DFT results

* FeCoNi<sub>4</sub> in P3m1, Fe-site Ru, 25% Ru doping: r2SCAN a 2.483 Å, c 12.28 Å, ⟨d⟩ from the doped site to its 12 NNs 2.528 Å, change in cell volume per atom 1.263 %